When tetragonal NiHgGa [P4₂/mmc, No. 131] is calculated with GGA-PBEsol, the reflectance at 589 nm is 47.07 %, the refractive index at 589 nm is 3.249, the extinction coefficient at 589 nm is 2.549, the refractive index at 193 nm is 0.971 and the extinction coefficient at 193 nm is 1.866.
When tetragonal YbPdPtPb [P4/mmm, No. 123] (1 + 1 superlattice) is calculated with TASK, the reflectance at 589 nm is 63.90 %, the refractive index at 589 nm is 2.399, the extinction coefficient at 589 nm is 3.877, the refractive index at 193 nm is 1.227 and the extinction coefficient at 193 nm is 1.672.
We ran r²SCAN on tetragonal RbAuC₂ [P4/mmm, No. 123] (remark: doubtful: two programs disagree under PBEsol) and found that its reflectance at 589 nm is 16.46 %, its refractive index at 589 nm is 2.365 and its extinction coefficient at 589 nm is 0.001.
We ran HSE06+BSE on LiBS2 [I-42d] and found that its reflectance at 589 nm is 18.00 % and its refractive index at 589 nm is 2.474.